Simulation summary

[r2SCAN+rVV10, against HSE06's band edges] ordered Mg₀.₂₅Cd₀.₇₅S (space group P-43m), P-for-S substitution (P(S)): depth of the deepest CTL from the closest band edge = 1.24 eV, acceptor ionization energy ΔEA from the valence band edge = 1.24 eV, classical capture barrier height in the configuration coordinate diagram = 0.53 eV, photon energy at the acceptor emission maximum = 0.99 eV